Computed values

hybrid DFT (HSE06) run on trigonal K₅NaP₂ [No. 156] finished: electron effective mass m* = 0.16 m_0
DFT (PBEsol) run on MnNbO3 [R-3] finished: net spin moment = 0.80 μB per atom